Crystal & Symmetry & Theory & Average volume per atom [Å³/atom] \\
\hline
NbV5Ga2 & #55 & DFT-r2SCAN & 14.1 \\
ScCu3 & #59 & DFT-r2SCAN & 13.9 \\
Fe7Ni & I4/mmm & DFT-r2SCAN & 11.6 \\
KBiSn2F8 & P2/m & r2SCAN+rVV10 & 16.2 \\
RbPbMoF6 & Imma & r2SCAN+U & 18.4 \\
Ca3Zn2Ge4 & C2/m & DFT-r2SCAN & 21.2 \\
Zr5Mn & #123 & DFT-r2SCAN & 21.9 \\
HfTe2 & R-3m & r2SCAN+rVV10 & 31.8 \\
NbGaAl2 & I-4m2 & DFT-r2SCAN & 15.6 \\
K2AgPu3O12 & R-3m & r2SCAN+U & 16.0 \\
GdRu4B4 & I41/acd & DFT-r2SCAN & 11.6 \\
Y4Ir3Au & P4/mmm & DFT-r2SCAN & 20.7 \\
Ca2Rh3PdGa4 & #115 & DFT-r2SCAN & 18.1 \\
TaWAl6 & P4/mmm & DFT-r2SCAN & 15.3 \\
SrCeV2O8 & #119 & DFT-r2SCAN & 14.4 \\
BaAgAu2Ga2 & P-3m1 & DFT-r2SCAN & 22.6 \\